Computed values

Compound & Method & C-C distance in the transition state (breaking bond) [Å] & Magnitude of the transition state's imaginary frequency (rigid slab) [cm-1] & Net Bader charge on the adsorbate in the transition state [e] & Zero-point correction to the forward barrier [eV] \\
\hline
CH$_{2}$CO* → CH$_{2}$* + CO* on Ir(100) & rev-vdW-DF2 & 1.65 & 201 & -0.23 & -0.06 \\